DFT results

Q: What does r2SCAN+rVV10 give for the (110) surface of Cu(BF4)2 in C2/m (ending in F over F and B)?
A: The sphere-integrated magnetic moment of the topmost copper atoms is 0.77 Bohr magnetons.

Task: estimate the r2SCAN result for the (110) surface of HfFe4Al8 in I4/mmm (ending in half a plane of Fe over 2 Al).
Answer: sphere-integrated magnetic moment of the topmost iron atoms 2.69 Bohr magnetons

Q: What does r2SCAN+rVV10 give for CrNbSe5 (100) in P21/m (Se termination above Se and Se)?
A: The sphere-integrated magnetic moment of the topmost chromium atoms is 2.82 Bohr magnetons.

Task: estimate the r2SCAN+U result for Na2TiCl4 (011) in Pbam (NaCl termination above Cl).
Answer: sphere-integrated magnetic moment of the topmost titanium atoms 1.50 Bohr magnetons

Q: What does r2SCAN give for SrRuO3 (001) in P21/m (O termination above Sr)?
A: The sphere-integrated magnetic moment of the topmost oxygen atoms is 0.52 Bohr magnetons and the sphere-integrated magnetic moment of the topmost ruthenium atoms is 0.81 Bohr magnetons.

Task: estimate the r2SCAN result for CuSeO3 (010) in P-1 (O termination above O and Cu).
Answer: sphere-integrated magnetic moment of the topmost copper atoms 0.64 Bohr magnetons

Task: estimate the r2SCAN result for 2H-AgNiO2 (10-11) in P63/mmc (half a plane of Ni termination above O).
Answer: sphere-integrated magnetic moment of the topmost nickel atoms 1.34 Bohr magnetons

Task: estimate the r2SCAN result for the (100) surface of BaCr(PO4)2 in C2/m (ending in O over O).
Answer: sphere-integrated magnetic moment of the topmost chromium atoms 1.75 Bohr magnetons